Simulation summary

crystal, space group, case, method, remark, hafnium-177 hyperfine interaction tensor eigenvalue closest to zero [MHz], principal component of A(¹⁷⁷Hf) with the second-largest magnitude [MHz], ¹⁷⁷Hf HFC principal value Aii (greatest in magnitude) [MHz]
monoclinic HfO2, "P2_1/c, monoclinic", "Ta–La defect pair (Ta_Hf–La_Hf), charge -1, spin 1/2, about C1 symmetry, nucleus: Hf with 7 O at 2.05 to 2.23 Å, 3.39 Å from the atom with the most spin", HSE, hardly checked against measurements for such a metal; the isotropic part lacks core polarization, 20.7, 21.6, 22.2